First-principles data

At the PBE0-D3(BJ)//ωB97X-D3(BJ) level, gaseous Rh(EtCp)(C2H4) (name: (ethylcyclopentadienyl)(ethylene)rhodium) shows an electronic energy of the triplet relative to the singlet of 0.36 eV.